formula & space group & case & functional & remark & result \\
\hline
GeSiC & I-4m2 & Ga substituting for Si, 1 in 10 & HSE06 & - & electronic density of states near the Fermi level (within about 0.4 eV) 0.080 states/eV per atom \\
iron gallium sulfide (Fe$_{2}$Ga$_{2}$S$_{5}$) & - & substitutional chromium on the iron site (Cr$_{Fe}$) in a sheet, 1-in-8 replacement & PBEsol & not the ground state; doubtful: the cells may be in different spin or electronic states, so their differences needn't come from the stated change & electronic density of states near the Fermi level (within about 0.4 eV) 0.369 states/eV per atom \\
rhodium germanide (RhGe$_{4}$) & #152 & substitutional aluminum on the germanium site (Al$_{Ge}$) (site 1 of 3), 1-in-24 replacement & r2SCAN & - & electronic density of states near the Fermi level (within about 0.4 eV) 0.237 states/eV per atom \\
W$_{2}$Mo$_{2}$P$_{5}$As$_{3}$ & #8 & - & r2SCAN & - & electronic density of states near the Fermi level (within about 0.4 eV) 0.193 states/eV per atom \\
zirconium vanadium carbide (ZrV$_{3}$C$_{4}$) & #166 & neutral carbon-site vacancy (v$_{C}$) (next to 3 V and 3 Zr), 32-site supercell & HSE06 & - & electronic density of states near the Fermi level (within about 0.4 eV) 0.372 states/eV per atom \\
Au-Ag-Sn compound AuAg$_{12}$Sn$_{3}$ & #38 & substitutional zinc on the tin site (Zn$_{Sn}$) (site 1 of 2), 1-in-6 replacement & r2SCAN+SOC & - & electronic density of states near the Fermi level (within about 0.4 eV) 0.288 states/eV per atom \\
Sr-Au compound Sr$_{2}$Au & #140 & substitutional lithium on the gold site (Li$_{Au}$), 1-in-8 replacement & LDA & - & electronic density of states near the Fermi level (within about 0.4 eV) 0.781 states/eV per atom \\
Rh-Al compound Rh$_{2}$Al$_{5}$ & #194 & substitutional cadmium on the aluminum site (Cd$_{Al}$) (next to 6 Al and 6 Rh), 1-in-20 replacement & r2SCAN & - & electronic density of states near the Fermi level (within about 0.4 eV) 0.234 states/eV per atom \\
TiIrSi & Pnma & Cr substituting for Ti, 1 in 8 & r2SCAN & - & electronic density of states near the Fermi level (within about 0.4 eV) 0.537 states/eV per atom; spin polarization near the Fermi level -8.94 %; M$_{tot}$ per cell 1.04 Bohr magnetons; largest local magnetic moment (spin contribution) 3.103 Bohr magnetons \\
Nb-Ru-Zn compound NbRu$_{2}$Zn & #71 & - & AM05 & - & electronic density of states near the Fermi level (within about 0.4 eV) 0.825 states/eV per atom \\
palladium gold phosphide (Pd$_{3}$AuP$_{8}$) & #148 & substitutional sulfur on the phosphorus site (S$_{P}$) (next to 1 P and 3 Pd), 12.5% S-doped & LAK & - & electronic density of states near the Fermi level (within about 0.4 eV) 0.386 states/eV per atom \\
Y-Sc-Rh-Ni compound YScRhNi & #216 & substitutional niobium on the scandium site (Nb$_{Sc}$), 1-in-8 replacement & HSE12s & - & electronic density of states near the Fermi level (within about 0.4 eV) 0.526 states/eV per atom \\
hafnium zirconium titanium nitride (HfZr$_{2}$TiN$_{4}$) & #12 & - & r2SCAN+D3(BJ)-ATM & - & electronic density of states near the Fermi level (within about 0.4 eV) 0.367 states/eV per atom \\
Ca-Pd-Sn compound CaPd$_{2}$Sn & #194 & - & HSE06 & - & electronic density of states near the Fermi level (within about 0.4 eV) 0.415 states/eV per atom \\
strontium bismuth oxide (Sr$_{3}$BiO$_{6}$) & #148 & substitutional barium on the strontium site (Ba$_{Sr}$) (site 2 of 2), 8.33% Ba-doped & r2SCAN & - & electronic density of states near the Fermi level (within about 0.4 eV) 1.073 states/eV per atom \\
MgRh$_{6}$SiAs$_{3}$ & #187 & neutral magnesium-on-arsenic antisite defect (Mg$_{As}$), 33-site supercell & SG4 & - & electronic density of states near the Fermi level (within about 0.4 eV) 0.459 states/eV per atom \\
Au-Cu-Sn compound AuCu$_{6}$Sn$_{5}$ & #187 & - & OFR2 & - & electronic density of states near the Fermi level (within about 0.4 eV) 0.375 states/eV per atom \\
Zr$_{3}$NbC$_{2}$N$_{2}$ & #166 & - & HSE06 & - & electronic density of states near the Fermi level (within about 0.4 eV) 0.265 states/eV per atom \\
A15 trimolybdenum silicide & #223 & substitutional indium on the silicon site (In$_{Si}$), 25% In-doped & MS1 & - & electronic density of states near the Fermi level (within about 0.4 eV) 0.473 states/eV per atom \\
Ti$_{4}$In$_{2}$CO & #164 & substitutional nitrogen on the carbon site (N$_{C}$), 1-in-4 replacement & rSCAN & - & electronic density of states near the Fermi level (within about 0.4 eV) 0.552 states/eV per atom \\
scandium rhodium arsenide (ScRh$_{6}$As$_{4}$) & #187 & neutral arsenic-site vacancy (V$_{As}$) (9-fold site), 33-site supercell & HSE03 & doubtful: the average over energy may be far from the value at the Fermi level itself, and can even change the other way & electronic density of states near the Fermi level (within about 0.4 eV) 0.404 states/eV per atom \\
Ba-Ga-Bi compound Ba$_{6}$GaBi$_{2}$ & #189 & - & LDA & - & electronic density of states near the Fermi level (within about 0.4 eV) 0.986 states/eV per atom \\
calcium platinum palladium phosphide (Ca$_{2}$Pt$_{2}$Pd$_{2}$P$_{3}$) & #119 & neutral palladium-on-phosphorus antisite defect (Pd$_{P}$) (4-fold site), 36-site supercell & HSE06 & - & electronic density of states near the Fermi level (within about 0.4 eV) 0.275 states/eV per atom \\
ScHf5N5 & P-1 & neutral N interstitial, 33-atom cell & r2SCAN+SOC & - & electronic density of states near the Fermi level (within about 0.4 eV) 0.283 states/eV per atom \\